Calculations on P<sub>i</sub> in ordered Mg<sub>0.2</sub>Hg<sub>0.8</sub>S (I-4m2) with r2SCAN+rVV10, against HSE06's band edges yield a defect's deepest level, from the nearer band edge of 0.24 eV.
Calculations on Hf3Sn (I4/mmm) with r2SCAN+rVV10 yield a bulk modulus of 121 GPa.
Calculations on SrSn3Se4 (R-3m) with hybrid DFT (HSE06) yield a calculated least direct gap of 0.45 eV and a calculated band gap with spin-orbit coupling of 0.39 eV.
With r2SCAN+U, we obtain for a neutral O vacancy in Li4FeNbW2O12 (P1) (O-rich) a defect formation energy of 3.40 eV.
Calculations on a (101)-oriented Ca<sub>16</sub>TiSi<sub>7</sub>O<sub>32</sub> surface (P1) with DFT (r2SCAN) yield a surface energy of 1.00 J/m².
Calculations on the (10-11) surface of ZrTi2Ni9 (R-3m) (no spin) with DFT (r2SCAN) yield a work function of 4.64 eV.
Calculations on a (001)-oriented Ti<sub>8</sub>Nb<sub>2</sub>CrSb<sub>5</sub> surface (I422) (slab: large) with BEEF-vdW, on RPBE's structures yield an adsorption energy of OH by BEEF-vdW of -1.87 eV.
Calculations on the (100) surface of Sr3Ga2P4 (C2/c) with r2SCAN+rVV10 yield a surface energy of 0.78 J/m².